Simulation summary

Crystal; Space group; System; Method; Remark; Result
wurtzite-phase ZnO in which sulfur occupies 4.17% of the anion positions; -; free of stress, Zn48O46S2 per cell, coherent 180° polarization switching through the hexagonal layered form; DFT (PBEsol); "the same calculation in r2SCAN+rVV10 missed its lab check; real films switch at far lower fields"; "forward-switching intrinsic E_c, from the steepest gradient of the energy–polarization path 21.2 MV/cm; intrinsic coercive field from max. dE/dP along the path, backward switching 21.2 MV/cm"
amorphous In-Ga-Zn-O (In:Ga:Zn = 4:1:1); -; "O atom (bonded to 3 In and 1 Zn; 2.60 Å from the defect) at an O vacancy with one H 3.6 Å away (charge -1; as H on metal; the missing O was bonded to 2 In, 1 Ga and 1 Zn; the metals nearest to the vacant site are Zn at 1.8 Å, In at 1.8 Å, Zn at 2.5 Å, In at 2.7 Å and In at 3.5 Å)"; r2SCAN meta-GGA; "not checked against measurements; a learned potential made the glass; it may ionize in a larger cell; metals trap two of the electrons, and in HSE06 such forms are almost never as stable as charge +1; without the cell's charged background, about 0.2 eV higher per unit of positive charge; with the core hole its sign may differ"; "O 1s binding energy shift in the initial-state approximation, relative to the O mean in the pristine film 0.06 eV; initial-state oxygen 1s core-electron binding energy minus that of the same atom without the defect 0.18 eV"
reaction Me-amd* → CH3NC(CH3)NCH2* + H* on Al-terminated NiAl(100); -; Me-amd: N,N'-dimethylacetamidinate; RPBE//rev-vdW-DF2; not checked against measurements; reaction energy with each species adsorbed separately -0.39 eV
amorphous Ga-Zn oxide (Ga:Zn = 1:2); -; "O atom (neighbours Zn at 1.88 Å (which has 2 O), Zn at 1.99 Å (4 O), Zn at 2.10 Å (5 O), Zn at 2.13 Å (4 O); 2.88 Å from the defect) at an O vacancy holding one H (charge 0; as H on metal; the missing O was bonded to 2 Ga and 1 Zn; nearest metals Zn at 1.6 Å, Ga at 1.9 Å, Ga at 2.1 Å, Zn at 3.1 Å and Zn at 3.5 Å)"; LAK on r2SCAN geometries; "a learned potential made the glass; this form is never the stable one in HSE06"; "atomic s spin population ρ_s in the PAW sphere 0.003 electrons; α minus β p-electron population in the atom's PAW sphere 0.057 electrons"
elementary step Al(N(CH3)2)F* → N(CH3)2* + AlF* over RuAl(110) (Al/Ru-terminated); -; -; rev-vdW-DF2; -; "Al–N distance in the transition state, breaking bond 2.25 Å; ν_imag of the transition state (magnitude, slab frozen) 105 1/cm; net atomic Bader charges summed over the adsorbate in the transition state 0.35 e; ZPVE correction to the forward barrier height -0.05 eV"
scandium(III) nitride (ScN); Fm-3m, #225; shear plane (110), shear direction [1-10], remaining stresses zero; r2SCAN meta-GGA; past the first instability in r2SCAN; "Sc-N bond length (most elongated bond of this type) under a shear strain of 7% 2.339 Å; Sc-N bond length (most elongated bond of this type) under a shear strain of 10.5% 2.392 Å; Sc-N bond length (most elongated bond of this type) under a shear strain of 14% 2.451 Å; Sc-N bond length (most elongated bond of this type) under a shear strain of 17.5% 2.512 Å; Sc-N bond length (most elongated bond of this type) under a shear strain of 21% 2.578 Å; Sc-N bond length (most elongated bond of this type) under a shear strain of 24.5% 2.645 Å"
MgZnSe2; P-4m2; interstitial Ru, an ordered alloy; G₀W₀@r2SCAN + r2SCAN+rVV10 relaxation energies; "a lower state may be missing; less sure for a partly filled d or f shell; the host's gap may be too narrow; not converged with the cell's size; not checked against measurements"; (2+/1+) charge transition level above the VBM 1.55 eV
wurtzite gallium mononitride; -; N–N defect pair (N_i–N_i), charge +1, C1 symmetry, local vibrational mode: the 4th highest of 7; r2SCAN meta-GGA; may lie within the host's longitudinal optical band; "change in harmonic vibrational wavenumber upon ¹⁵N labeling of both ¹⁴N atoms in the defect -4.9 1/cm; harmonic isotopic shift on substituting ¹⁵N for ¹⁴N at a site 1.40 Å from the defect's N -13.8 1/cm"
solid Mg(C6H8B)2 (C6H8B has SMILES CB1C=C[CH-]C=C1); -; molecular crystal, space group P21/c, 2 formula units per primitive cell; rev-vdW-DF2; "this method missed its lab check on differences between like compounds; melting and decomposition are ignored; this method overstates metal-organics' vapor pressures, on average over tenfold; a very soft mode may overstate the entropy and pressure; this functional's sublimation energies depend on the pseudopotentials"; "base-10 logarithm of the vapor pressure in Pa at 25 °C -0.1; base-10 logarithm of the vapor pressure in Pa at 75 °C 2.3; base-10 logarithm of the vapor pressure in Pa at 125 °C 4.0; sublimation temperature T_sub at a vapour pressure of 1 mmHg 345 K"
the gas-phase dissociative electron attachment e⁻ + V(NtBu)H3 → VH3⁻ + NtBu; -; -; CCSD(T)//ωB97X-D3(BJ); "not checked against measurements; some of this molecule's thresholds have a large triples correction"; thermodynamic threshold (T = 0 K) 3.49 eV
RhSi; Pnma; Ni on Si's site, rich limits set by the pure elements or spontaneous vacancies, ignoring other compounds; r2SCAN meta-GGA; not checked against measurements; "heat of solution of bulk nickel at the Rh-rich limit 0.98 eV; heat of solution of bulk nickel at the Si-rich limit 2.67 eV"
bare monoclinic ZrO2(-111); -; reaction Zr(SCH3)* + CH3SH(g) → Zr(SCH3)2* + H* (on O) at a top Zr atom (originally bonded to 6 O), 1.33 nm² cell; ωB97M-V//r2SCAN+rVV10; "not checked against measurements; a state may be metastable"; reaction energy of the ligand uptake step -1.39 eV
Al(C2H5)3(ads) → Al(C2H5)2(ads) + C2H5(ads) on the Al-terminated (110) surface of Al3Ti at a CH3CH(CH3)O precoverage of 2.9 nm⁻²; -; 1.4 nm² of surface per periodic cell; r2SCAN+rVV10//rev-vdW-DF2; "the same calculation in rev-vdW-DF2 missed its lab check on clean surfaces' barriers; an adsorbed state may be short-lived; the layer rearranges into a lower form than its reference"; E_a from the adsorbed reactant 0.11 eV
SiCl4 adsorbed on Si-terminated IrSi(011) (axes b < a < c) precovered with 2.5 CH2CHCH2 per nm²; -; 1.57 nm² of surface per periodic cell; rev-vdW-DF2; -; "net Bader charge of the adsorbate -0.03 e; adsorbate-induced work function change 0.03 eV; wavenumber of the stiffest harmonic adsorbate mode 587 1/cm"
GaF3(01-12) with a single GaF3 unit added; -; ligand transfer F* + Hacac → acac* + HF, which hands acac to the added Ga atom (originally bonded to 6 F), simulation cell with a 2.01 nm² cross-section parallel to the surface; r2SCAN+rVV10; "this method missed its lab check on barriers; a bond has opened before the start, over an unknown barrier; a higher saddle may lie on the way; the barrier may be largely the molecule's release from another site"; "E_a from the adsorbed state 1.55 eV; relative energy of the transition state, with the separated reactants as zero -0.70 eV; reverse barrier from the adsorbed products 0.24 eV"
amorphous In-Ga-Zn oxide (In:Ga:Zn = 5:1:3); -; mean spectrum of 8 random O atoms, defect-free, quenched sample 5, 1 eV broadening, energy scale calibrated to ZnO's measured peak; LAK with a full core hole on r2SCAN geometries; "not checked against measurements; a learned potential made the glass"; σ_abs at the only O K-edge peak 0.88 Mb
elemental silicon-I; -; As–Si defect pair (As_Si–Si_i), N↑ − N↓ equivalent to 0 μB at q = +1 and 1 μB at q = 0; DD-r2SCAN; "it has rearranged away from the named sites; one vibration describes it poorly; such barriers missed their lab check, and real ones can be far lower"; "activation barrier for capture of an electron at charge +1, Marcus model 0.25 eV; classical hole capture barrier at charge 0 from the configuration coordinate diagram 0.00 eV; non-radiative hole-capture barrier by Marcus theory, starting from charge state 0 0.00 eV"
hafnium(IV) oxide (HfO2); Pca21, #29; C–Sr defect pair (C_O–Sr_Hf), charge-state-specific ground-state geometry; r2SCAN meta-GGA; not checked against measurements; "relaxation volume ΔV_rel of the 0 charge state 14.5 Å^3; formation energy sensitivity to equibiaxial tensile strain in the (001) plane for the defect with charge 0, ∂E_form/∂ε -169 meV/%; formation energy change per unit tensile strain under [100] uniaxial stress, defect charge 0 -35 meV/%"
perovskite BaTiO3:K,Ta with 2 K_Ba and 2 Ta_Ti per 8 formula units; -; unstressed Cm phase, single quasi-random configuration, pseudocubic frame with a ≤ b ≤ c; r2SCAN+rVV10; "not checked against measurements; the cell is polar, so this may be a frozen ferroelectric's response; includes local shifts around the defects"; P_ion (formal charges) 18.5 μC cm⁻²
B-diniobium pentoxide; -; Zn atom occupying a Nb lattice site (Zn_Nb), each chemical potential set to the energy per atom of the pure element; rev-vdW-DF2 with HSE06 band edges; not checked against measurements; "ΔH_f (E_F = E_VBM + E_g/2) 7.65 eV; most stable charge state with the Fermi level at midgap -3 e"
MgZn7Se8; F-43m, #216; Re atom occupying a Zn lattice site (Re_Zn), atomically ordered alloy, substitution at the 4b Wyckoff site, 4 neighbouring Se atoms, average site–Se distance 2.47 Å; DD-RSH-CAM; -; "nearest-neighbour Re–Se distance, charge state +3 2.34 Å; off-center displacement of Re (charge state +3) 0.03 Å; nearest-neighbour Re–Se distance, charge state +2 2.39 Å; off-center displacement of Re (charge state +2) 0.02 Å; nearest-neighbour Re–Se distance, charge state +1 2.41 Å; off-center displacement of Re (charge state +1) 0.02 Å"
diffusion of the pair of substitutional Si and a vacancy on Ti sites along the Σ5 (001) twist grain boundary in rock-salt TiN; -; -; r2SCAN meta-GGA; not checked against measurements; segregation energy relative to the same defect in bulk TiN (negative = favourable) -2.23 eV
gaseous Rh(acac)2; -; name: bis(acetylacetonato)rhodium; G0W0@ωB97X-D3(BJ)//ωB97X-D3(BJ); not checked against measurements; "binding energy of occupied level 25, counted from the highest, with levels of like energy grouped 17.0 eV; binding energy of occupied level 26, counted from the highest, with levels of like energy grouped 18.0 eV; binding energy of occupied level 27, counted from the highest, with levels of like energy grouped 19.2 eV; binding energy of occupied level 28, counted from the highest, with levels of like energy grouped 22.5 eV; binding energy of occupied level 29, counted from the highest, with levels of like energy grouped 23.8 eV; binding energy of occupied level 30, counted from the highest, with levels of like energy grouped 24.5 eV"
α-cristobalite SiO2 (101) with a trimethylsiloxy grafting density of 2.4 nm⁻² and a surface OH density of 2.4 nm⁻²; -; "C atom (in a molecule with no bond to the surface; bonded to 3 H and C; one of 3 alike) of intact adsorbed tBuCOOH, 0.61 nm⁻² coverage"; HSE06 ΔSCF on r2SCAN+rVV10 geometries; "not checked against measurements; one of several forms of this termination; at best metastable, as a reacted form is lower"; core-level C 1s binding-energy shift (relative to C bonded to 3 H and C in gaseous tBuCOOH, a mean over 3 such atoms) -0.75 eV
t-ZrO2:Al (P42/nmc) with 12.5% Al on the cation sublattice and 3.12% charge-compensating V_O on the O sublattice; -; epitaxial constraint: polar phase (001), biaxial strain +2%, orientation of lowest energy for this phase, 1 SQS, Zr28Al4O62; r2SCAN+rVV10; the tetragonal cell is distorted, and is tetragonal only on average; "cell volume normalised by the number of cation sites 34.32 Å^3; σ_∥ (mean in-plane stress, tensile positive) 7.5 GPa"
bare Rh(111); -; band of the antisymmetric deformation of CH3 bonded to In (4 modes per cell) at the reacting site after the step InMe3 → InMe2* + Me*, 1.0 nm² cell; rev-vdW-DF2; "such values missed their lab check in r2SCAN+rVV10; the product may have lower forms"; intensity-weighted average harmonic wavenumber 1385 1/cm
Ti2AlC; P63/mmc; V migration by the vacancy mechanism, starting from V on Al's site and a vacancy of Al, whose lowest pair has V moved to Ti's site; optB86b-vdW on r2SCAN geometries; "not checked against measurements; the host rearranges differently round the pair and the lone vacancy"; solute–vacancy binding enthalpy at 0 K (positive when the pair is bound) 0.40 eV
amorphous Si28B6P4O75 (BPSG, 3 B : 2 P : 14 Si); -; reaction P=O + H2 → P(H)-OH of one molecule with one P=O bond, at one 1.46 Å bond picked for a low transition state, with the attacked P bonded to O at 1.46, O at 1.55, O at 1.57 and O at 1.57 Å, and the double bond's O to 1 P; transition-state theory on r2SCAN+rVV10; "not checked against measurements; the glass is a bond-switching model; may be several orders of magnitude too high; the highest of 2 saddles; rough, as the saddle's unstable mode wasn't resolved; a higher saddle may lie on the way; no tunnelling or back reaction"; "log10 of the first-order rate constant in s⁻¹ at 25 °C for a molecule adjacent to the bond -11.2; log10(r/s⁻¹) for the per-bond rate r at 25 °C and an equilibrium gas pressure of 1 bar -22.1"
3.7 HF/nm² adsorbed on hydroxylated monoclinic ZrO2(001) with an initial bridging-OH coverage of 7.5 nm⁻²; -; removal of one surface atom as ZrF4(g), simulation cell with a 1.07 nm² cross-section parallel to the surface; RPBE//r2SCAN+rVV10; "not checked against measurements; an upper bound"; energy required for removal at the least strongly held site found, any ligands being taken from the surface 2.64 eV
amorphous In-Ga-Zn-O (In:Ga:Zn = 3:2:1); -; "O atom (bonded to 1 In, 1 Ga and 1 Zn; 3.23 Å from the defect) at an O vacancy (charge 0; the missing O was bonded to 2 In and 2 Ga; nearest metals Ga at 1.7 Å, Ga at 1.8 Å, In at 2.0 Å, In at 2.4 Å and In at 3.5 Å)"; r2SCAN meta-GGA; "such values missed their lab check; a learned potential made the glass; includes a lasting rearrangement of the glass"; "¹⁷O quadrupole coupling C_Q (eQV_zz/h) 4.66 MHz; EFG asymmetry parameter η 0.36"
bare GaAs(110); -; "C atom (bonded to 3 H and C; one of 4 alike) of intact adsorbed Si(OEt)4, coverage 0.74 per nm²"; HSE06 ΔSCF on r2SCAN+rVV10 geometries; its lab check passed, but had no case like this; binding energy E_b of the carbon 1s level with respect to the vacuum level of the surface without adsorbates (calibrated to one measured line) 290.43 eV
scission of NO* into N* and O* on a HfN(100) surface exposing both Hf and N; -; -; harmonic transition-state theory on r2SCAN+rVV10//rev-vdW-DF2; "the same calculation in rev-vdW-DF2 missed its lab check on barriers; the path may rise further; only an estimate, as no saddle converged"; "log10 of the forward rate coefficient in s⁻¹ at 200 °C 10.4; log10 of the forward rate coefficient in s⁻¹ at 300 °C 10.8; log10 of the forward rate coefficient in s⁻¹ at 400 °C 11.1; lg(k_rev/s⁻¹) at 300 °C, site-normalised, unit coverages -3.3"